Simulation summary

Calculations on Sn5Ge3 (space group Cm) with GFN1-xTB (tight binding) yield an atomic volume of 29.6 Å3/atom.
With DFT (r2SCAN), we obtain for RuBi2FeO6 (space group R3) a near-Fermi-level density of states (DOS, window half-width ≈ 0.2 eV) of 0.595 states/eV per atom, a spin polarization P close to the Fermi level of 2.84 % and a maximum local spin moment of 3.925 Bohr magnetons.